DFT results

Q: What does RPBE+D3 give for a neutral magnesium vacancy defect (Vac_Mg) (site 3 of 3) in ordered Mg0.75Zn0.25F2 (Pmmm) (36-atom cell) (remark: doubtful)?
A: The M_tot per cell is 1.999 Bohr magnetons.

Q: What does PBEsol give for selenium substituting for nitrogen (Se_N) in a sheet of boron nitride (1 in 16)?
A: The M_tot per cell is 1 Bohr magnetons and the largest atomic spin magnetic moment is 0.089 Bohr magnetons.

Q: What does PBEsol give for niobium substituting for zirconium (Nb_Zr) (site 1 of 3) in ZrSiC2 (P3m1) (16.7% Nb) (remark: doubtful: the moment doesn't fit the electron count, so bands are partly filled on this k-mesh)?
A: The M_tot per cell is 0.594 Bohr magnetons and the largest atomic spin magnetic moment is 0.194 Bohr magnetons.

Q: What does r2SCAN give for a neutral Zn vacancy in smithsonite (ZnCO3) (R-3c) (40-atom cell)?
A: The M_tot per cell is 2 Bohr magnetons and the largest atomic spin magnetic moment is 0.116 Bohr magnetons.

Task: estimate the PBE result for a neutral P vacancy in zinc-blende InP (F-43m) (32-atom cell) (remark: doubtful).
Answer: M_tot per cell 0.323 Bohr magnetons and largest atomic spin magnetic moment 0.013 Bohr magnetons

Task: estimate the PBE result for a neutral Y vacancy in M'-YTaO4 (P2/c) (24-atom cell) (remark: doubtful).
Answer: M_tot per cell 3 Bohr magnetons

Task: estimate the PBEsol result for neutral interstitial copper (Cu_i) in wurtzite magnesium selenide (36-atom cell) (remark: doubtful: the moment doesn't fit the electron count, so bands are partly filled on this k-mesh).
Answer: M_tot per cell 0.750 Bohr magnetons and largest atomic spin magnetic moment 0.122 Bohr magnetons

Task: estimate the rSCAN result for a neutral boron interstitial (B_i) in Ga2BAs3 (P3m1) (24-atom cell) (remark: doubtful).
Answer: M_tot per cell 0.328 Bohr magnetons and largest atomic spin magnetic moment 0.015 Bohr magnetons

Q: What does LDA give for a neutral chlorine interstitial (Cl_i) in cesium dichloroiodide (R-3m) (32-atom cell)?
A: The M_tot per cell is 1 Bohr magnetons and the largest atomic spin magnetic moment is 0.202 Bohr magnetons.

Task: estimate the PBEsol result for nitrogen substituting for oxygen (N_O) in t-hafnia (under -2% of biaxial strain in the (001) plane, 12.5% N) (remark: doubtful).
Answer: M_tot per cell 1 Bohr magnetons and largest atomic spin magnetic moment 0.437 Bohr magnetons

Q: What does LDA give for tellurium substituting for chlorine (Te_Cl) (site 4 of 4) in ordered Hf0.5Zr0.5Cl4 (P1) (1 in 24)?
A: The M_tot per cell is 1 Bohr magnetons and the largest atomic spin magnetic moment is 0.347 Bohr magnetons.

Q: What does PBEsol give for Al substituting for Si in Mg2SnSiN4 (C2) (1 in 4)?
A: The M_tot per cell is 0.999 Bohr magnetons and the largest atomic spin magnetic moment is 0.135 Bohr magnetons.

Task: estimate the PBE result for neutral hafnium on the antimony site (Hf_Sb) in SrHfSb2Te2 (P4mm) (24-atom cell) (remark: doubtful).
Answer: M_tot per cell 0.358 Bohr magnetons and largest atomic spin magnetic moment 0.050 Bohr magnetons

Q: What does HSE06+D3(BJ) give for lead substituting for aluminum (Pb_Al) (site 2 of 2) in In3Al2NAs4 (Cm) (1 in 6) (remark: doubtful)?
A: The M_tot per cell is 0.500 Bohr magnetons and the largest atomic spin magnetic moment is 0.055 Bohr magnetons.

Task: estimate the LDA result for arsenic substituting for sulfur (As_S) (site 1 of 2) in ZrSnS2Se2 (P3m1) (12.5% As) (remark: doubtful).
Answer: M_tot per cell 0.012 Bohr magnetons and largest atomic spin magnetic moment 0.002 Bohr magnetons

Task: estimate the SCAN result for a neutral aluminum vacancy defect (Vac_Al) (site 1 of 6) in Al6PAs3Sb2 (Pmm2) (24-atom cell) (remark: doubtful).
Answer: M_tot per cell 0.259 Bohr magnetons and largest atomic spin magnetic moment 0.029 Bohr magnetons

Task: estimate the PBEsol result for cadmium substituting for aluminum (Cd_Al) (site 2 of 2) in ordered Sc0.25Ga0.25Al0.5N (Pm) (1 in 8) (remark: doubtful: the moment doesn't fit the electron count, so bands are partly filled on this k-mesh).
Answer: M_tot per cell 0.782 Bohr magnetons and largest atomic spin magnetic moment 0.130 Bohr magnetons

Task: estimate the PBE result for arsenic substituting for sulfur (As_S) in Na3AuS2 (R-3c) (12.5% As).
Answer: M_tot per cell 1 Bohr magnetons and largest atomic spin magnetic moment 0.759 Bohr magnetons

Task: estimate the PBE result for Si substituting for P (next to 3 Al and 1 Ga) in Ga2AlP2As (P3m1) (1 in 8) (remark: doubtful).
Answer: M_tot per cell 0.201 Bohr magnetons and largest atomic spin magnetic moment 0.022 Bohr magnetons

Task: estimate the LDA result for bismuth substituting for selenium (Bi_Se) (site 4 of 6) in ordered Cd0.6Hg0.2Zn0.2Se (P1) (1 in 20) (remark: doubtful).
Answer: M_tot per cell 0.030 Bohr magnetons and largest atomic spin magnetic moment 0.010 Bohr magnetons

Q: What does r2SCAN give for copper substituting for magnesium (Cu_Mg) (site 3 of 3) in Mg2ZnO3 (P-6m2) (1 in 16)?
A: The M_tot per cell is 1 Bohr magnetons and the largest atomic spin magnetic moment is 0.675 Bohr magnetons.

Task: estimate the r2SCAN result for carbon substituting for nitrogen (C_N) (site 4 of 6) in InAl5N6 (P3m1) (1 in 24) (remark: doubtful: the moment doesn't fit the electron count, so bands are partly filled on this k-mesh).
Answer: M_tot per cell 0.742 Bohr magnetons and largest atomic spin magnetic moment 0.241 Bohr magnetons

Q: What does optB88-vdW give for mercury substituting for gallium (Hg_Ga) (site 3 of 4) in ordered GaTe0.5Se0.25S0.25 (P3m1) (6.25% Hg) (remark: doubtful)?
A: The M_tot per cell is 0.267 Bohr magnetons and the largest atomic spin magnetic moment is 0.016 Bohr magnetons.

Task: estimate the PBE result for bismuth substituting for silicon (Bi_Si) (site 2 of 2) in silica (I-4m2) (10% Bi).
Answer: M_tot per cell 1 Bohr magnetons and largest atomic spin magnetic moment 0.248 Bohr magnetons